Computed values

L12 AuCu₃ by HSE06 => density of electronic states g(E) within roughly 0.4 eV on either side of the Fermi level 0.219 states/eV per atom
UCaO₄ (#166), neutral Vac_U defect, supercell of 24 atoms by HSE06 (remark: doubtful) => calculated widest DOS gap near the Fermi level EF 0.922 eV
Pd₃Mg (#69) by r2SCAN => θD^el 303.1 K
Cu₂HgGeS₃Se (#8) by HISS => calculated minimum vertical band gap 1.469 eV, harmonic mean of the directional hole effective masses 0.373 m0
Co₂Ni₈Zn (#12), (1 0 0) surface plane, slab thickness = 6.1 Å by HISS (remark: doubtful: it includes the strain energy of another functional's geometry) => surface formation energy 1.24 J m-2
Nb8Ni (I4/mmm), (110) surface, 20.3 Å film by HSEsol => density of electronic states g(E) within roughly 0.2 eV on either side of the Fermi level 0.841 states/eV per atom
In2AlAs3 (Imm2), (010) surface, 12.6 Å film by LDA (remark: doubtful: it includes the strain energy of another functional's geometry) => surface formation energy 0.66 J m-2
ZrV₂WN₂ (#51) by OFR2 => density of electronic states g(E) within roughly 0.4 eV on either side of the Fermi level 0.506 states/eV per atom
Pd₈GaTe₂ (#2), Mn_Pd defect (next to 8 Pd and 3 Te), 1 in every 24 substituted by PBEsol => lattice parameter a 4.285 Å, b 6.624 Å, c lattice constant 7.301 Å, mean distance between the dopant and its 11 nearest neighbours 2.863 Å, relative change in volume per atom 0.245 %
MoMnFeAl (#99) by r2SCAN+rVV10 => density of electronic states g(E) within roughly 0.4 eV on either side of the Fermi level 0.459 states/eV per atom
Nb₂MoZn (#123), (1 1 0) surface plane, slab thickness = 4.6 Å by PBEsol => surface formation energy 2.33 J m-2
CuAu₃Ag₆ (#5) by MACE-MPA-0 (machine-learned potential) => V/N 17.5 Å³ per atom
MgGaAlO₄ (#12), neutral Vac_Al defect, supercell of 42 atoms by r2SCAN => mean outward displacement of first-shell atoms from the defect site 0.152 Å, greatest distance moved by any host atom 0.287 Å
RhCoZnAl (#216) by PBEsol => enthalpy of formation -0.52 eV/atom
PdAu₈ (#139) by EAM (force field) (remark: without LO-TO splitting) => highest Γ-point phonon frequency 130 1/cm
Ti₂WCo₃Al₂Ge (#6) by optB88-vdW => density of electronic states g(E) within roughly 0.4 eV on either side of the Fermi level 0.793 states/eV per atom